First-principles data

r2SCAN shifted to the HSE06 gap gives rhombohedral BaZr(BO₃)₂ (R3̄) a refractive index in the long-wavelength limit of 1.77, an electronic dielectric constant of 3.13, a refractive index at 589 nm of 1.79, a long-wavelength Δn of 0.081, a birefringence at 589 nm of 0.086 and a ν_d of 50.
r2SCAN meta-GGA gives orthorhombic Sc₇Ru₂Se₂ (Imm2) a shortest Sc–Ru distance of 2.59 Å and a shortest Sc–Se distance of 2.76 Å.
r2SCAN meta-GGA predicts that monoclinic Zn₅Al (C2/m) has a volume of 14.7 A^3/atom.
r2SCAN meta-GGA predicts that RbPuO4 (P21/c) has an electron mass parallel to the c-axis of 2.5 m0 and an effective electron mass in the b direction of 2.7 m0.
r2SCAN meta-GGA gives NbW5Mo4 (P4/mmm) a real permittivity ε′ at 633 nm of 0.02 and an ε″(633 nm) of 29.
r2SCAN+rVV10 predicts that triclinic RbPaCl₁₄ (P1) has a shortest Cl–Cl bond length of 2.06 Å, a shortest Pa–Cl distance of 2.54 Å and a shortest Rb–Cl distance of 3.39 Å.
r2SCAN meta-GGA gives Cu5ScS4 (Immm) a m_e* along a of 0.36 m0, an effective electron mass in the b direction of 1.7 m0 and an electron mass parallel to the c-axis of 3.7 m0.
r2SCAN meta-GGA predicts that orthorhombic Ba₆MgCu₂ (Immm) has a Ba 5d contribution to N(E_F) in states per eV per Ba atom of 0.78 and a Cu 3d contribution to N(E_F) in states per eV per Cu atom of 0.035.